Simulation summary

When Sc2TiN3 (P-3m1) is calculated with PBEsol with the coupling to phonons, the Sommerfeld coefficient is 4.03 mJ/(mol K²). When Li3Au (Fm-3m) is calculated with PBEsol with the coupling to phonons, the Sommerfeld coefficient is 4.98 mJ/(mol K²). When SrPt3Ga2 (P6/mmm) is calculated with PBEsol with the coupling to phonons, the Sommerfeld coefficient is 4.45 mJ/(mol K²). When La2GaAl2Sn (Imm2) is calculated with PBEsol with the coupling to phonons, the Sommerfeld coefficient is 7.19 mJ/(mol K²). We ran PBEsol with the coupling to phonons on CaCuIn2 (Cmcm) and found that its Sommerfeld coefficient is 3.69 mJ/(mol K²). We ran PBEsol with the coupling to phonons on TcIr7 (Fm-3m) and found that its Sommerfeld coefficient is 24.75 mJ/(mol K²). When PdAu2 (I4/mmm) is calculated with PBEsol with the coupling to phonons, the Sommerfeld coefficient is 3.20 mJ/(mol K²). When LaIrP (I4_1md) is calculated with PBEsol with the coupling to phonons, the Sommerfeld coefficient is 7.22 mJ/(mol K²). When LaTh3C3N (Pm-3m) is calculated with PBEsol with the coupling to phonons, the Sommerfeld coefficient is 9.50 mJ/(mol K²). We ran PBEsol with the coupling to phonons on La3GaO (Pm-3m) and found that its Sommerfeld coefficient is 8.99 mJ/(mol K²). When full-Heusler Ru2TiGa is calculated with PBEsol with the coupling to phonons, the Sommerfeld coefficient is 11.36 mJ/(mol K²). When Th2Re3Tc (P6_3/mmc) is calculated with PBEsol with the coupling to phonons, the Sommerfeld coefficient is 18.90 mJ/(mol K²). We ran PBEsol with the coupling to phonons on Zr2TiTc2 (I4/mmm) and found that its Sommerfeld coefficient is 24.96 mJ/(mol K²). When BaLaAu2Sb2 (P-3m1) is calculated with PBEsol with the coupling to phonons, the Sommerfeld coefficient is 11.51 mJ/(mol K²). When L12 ThRh3 is calculated with PBEsol with the coupling to phonons, the Sommerfeld coefficient is 9.62 mJ/(mol K²). We ran PBEsol with the coupling to phonons on La6YTh (P4/mmm) and found that its Sommerfeld coefficient is 81.35 mJ/(mol K²).